Simulation summary

Q: What does transition-state theory on ωB97M-V//r2SCAN+rVV10 give for the reaction OH* + imidazole → N2C3H3* + H2O on methylated amorphous SiO2 (a model of SiOCH), with 2.8 Si-CH3 and 1.4 OH per nm² (1.45 nm² cell, gas at 10 Pa) (remark: r2SCAN+rVV10 missed its lab check on sticking probabilities; one patch of a glass that a learned potential made; the slab may have a lower form)?
A: The log10(r_net / s⁻¹) per site at 150 °C, competing reactions neglected is -16.5, the log10(r_net / s⁻¹) per site at 250 °C, competing reactions neglected is -13.4, the log10(r_net / s⁻¹) per site at 350 °C, competing reactions neglected is -11.3 and the log10(r_net / s⁻¹) per site at 450 °C, competing reactions neglected is -9.8.